Simulation summary

the gas-phase dissociation GeF4(NCMe) → GeF3(NCMe) + F, NCMe: acetonitrile
functional: ωB97M-V//ωB97X-D3(BJ)
remark: not checked against measurements
BDE at 0 K: 5.17 eV

gas-phase dissociation ZnMe(tBu) → Zn(tBu) + CH3
functional: ωB97M-V//ωB97X-D3(BJ)
remark: not checked against measurements
BDE at 0 K: 2.99 eV

the gas-phase dissociation SiH3(nBu) → SiH3 + nBu
functional: r²SCAN-D4//ωB97X-D3(BJ)
remark: not checked against measurements
BDE at 0 K: 3.27 eV

removal of one chlorine atom from an isolated IrCl2 molecule to leave IrCl
functional: ωB97M-V//ωB97X-D3(BJ)
remark: not checked against measurements
BDE at 0 K: 3.92 eV

removal of one chlorine atom from an isolated SiClBr2 molecule to leave SiBr2
functional: PBE0-D3(BJ)//ωB97X-D3(BJ)
remark: not checked against measurements
BDE at 0 K: 3.01 eV

removal of one hydrogen atom from an isolated H2CS molecule to leave HCS
functional: B2GP-PLYP-D3(BJ)//ωB97X-D3(BJ)
remark: not checked against measurements
BDE at 0 K: 3.81 eV

removal of one bromine atom from an isolated SiHBr3 molecule to leave SiHBr2
functional: r²SCAN-D4//ωB97X-D3(BJ)
remark: not checked against measurements
BDE at 0 K: 3.79 eV

the gas-phase dissociation TaCl3I → TaCl2I + Cl
functional: CCSD(T)//ωB97X-D3(BJ)
remark: not checked against measurements; a ground state's spin is unsure
BDE at 0 K: 4.39 eV